The complex formed by a vanadium-for-Si substitution and a F-for-C substitution in 4H-silicon carbide (4H polytype, charge +1, spin 3/2, on the hexagonal site of C and the quasi-cubic site of Si, about C1 symmetry, nucleus: Si with 3 C at 1.85 to 1.87 Å, 3.16 Å from the atom with the most spin) was studied in DD-PBE0 on HSE06 geometries (remark: this charge is never the stable one; a state with opposed spins is lower; the ground state is unsure; the isotropic part lacks core polarization), where its ²⁹Si isotropic hyperfine coupling constant equals -78.4 MHz and its anisotropic HF interaction constant b for ²⁹Si (defined by A∥ = a + 2b) equals -18.5 MHz.